Simulation summary

compound	symmetry	functional	remark	mixing enthalpy with respect to R-3m K2Sn2O3 and R-3m Rb2Sn2O3 [meV/atom]
rubidium potassium tin oxide (RbKSn2O3)	R-3m, rhombohedral	PBE+D3(BJ)	doubtful: the cell and its end members may not have kept one structure	3.801